Task: estimate the r²SCAN result for orthorhombic Pd3Pt4 (space group Immm, no. 71).
Answer: formation energy from the elements 0.0 eV per atom

Task: estimate the r²SCAN result for SrZn11 (space group I41/amd).
Answer: formation energy from the elements -0.2 eV per atom

Q: What does r²SCAN give for tetragonal TiRu4Al3 (space group I4/mmm, no. 139)?
A: The formation energy from the elements is -0.8 eV per atom.

Q: What does r²SCAN give for Sc2SiS (space group Cmcm)?
A: The formation energy from the elements is -1.5 eV per atom.

Task: estimate the r²SCAN result for cubic CrSi (chromium monosilicide) (space group P2_13, no. 198).
Answer: formation energy from the elements -0.2 eV per atom
Experiment gives it a formation enthalpy of -15 kcal/mol, or -0.325 eV/atom (298 K).

Task: estimate the r²SCAN result for tetragonal LaCoGe (space group P4/nmm, no. 129).
Answer: formation energy from the elements -0.6 eV per atom

Task: estimate the r²SCAN result for tetragonal Ti2Pd9Sb (space group P4/mmm, no. 123).
Answer: formation energy from the elements -0.6 eV per atom

Task: estimate the r²SCAN result for monoclinic MgZnSn2As2P2 (space group C2, no. 5).
Answer: formation energy from the elements -0.3 eV per atom

Q: What does r²SCAN give for chalcopyrite zinc germanium diarsenide?
A: The formation energy from the elements is -0.2 eV per atom.
In the lab, ZnGeAs2 (I-42d) shows a formation enthalpy of -73.2 kJ/mol.

Task: estimate the r²SCAN result for orthorhombic Ta2Si (ditantalum silicide) (space group Fddd, no. 70).
Answer: formation energy from the elements -0.6 eV per atom
In the lab, Ta2Si (tetragonal, I4/mcm) shows a formation enthalpy of -126.4 kJ/mol.

Q: What does r²SCAN give for tetragonal SrGe3 (space group I4/mmm, no. 139)?
A: The formation energy from the elements is -0.3 eV per atom.

Q: What does r²SCAN give for orthorhombic NdPdSn (space group Pnma, no. 62)?
A: The formation energy from the elements is -1.0 eV per atom.